First-principles data

We ran r²SCAN on In at the Σ13 (510)[001] symmetric tilt grain boundary in fcc Cu (Cu substitutional site, 1.2 Å off the boundary plane, 1 solute/0.98 nm²) (remark: this method missed its lab check) and found that its energy change on moving the solute from a substitutional site in bulk Cu to the segregation site is -0.36 eV. We ran r²SCAN on Bi segregated to the coincidence interface between Cu(001) and TiN(001) (most compressed Cu site substituted (one solute per 0.83 nm²), 13:9 commensurate cells, misorientation 33.7°, TiN strains 1.5% and 1.5%) (remark: not checked against measurements; an idealized interface, with no sites tried inside the TiN) and found that its energy change on moving the solute from a substitutional site in bulk Cu to the segregation site is -0.70 eV. We ran r²SCAN on As impurity at the coincidence-matched Cu(111)/Ta(110) (bcc) heterointerface (solute replacing Cu at its most open site, area per solute 0.78 nm², 14:10 surface unit-cell matching, misorientation 10.2°, Ta ε = 3.1% / -2.7%) (remark: not checked against measurements; an idealized interface, with no sites tried inside the Ta) and found that its energy change on moving the solute from a substitutional site in bulk Cu to the segregation site is -0.63 eV. We ran RPBE on In-segregated Cu(111)/wz-AlN(000-1) coincidence interface, N-terminated (area per solute 0.72 nm², supercell with 13:9 surface cells, rotation angle 13.9°, in-plane strains in AlN of -2.2% and -2.2%) (remark: not checked against measurements; an idealized interface, with no sites tried inside the AlN; the cell's two interfaces act on each other across the thin layer) and found that its min E_seg vs. substitutional solute in bulk Cu (E_seg < 0: segregation favored) is -0.92 eV. We ran r²SCAN on In at the Cu(111)/TaN(0001) coincidence interface with Ta-terminated WC-type TaN (most stable interstitial site that displaces no host atom, one solute atom per 0.66 nm², matched at 4:3 surface cells, rotated by 30°, TaN strained by -0.6% and -0.6%) (remark: not checked against measurements; an idealized interface, with no sites tried inside the TaN) and found that its energy change on moving the solute from a substitutional site in bulk Cu to the segregation site is 1.22 eV.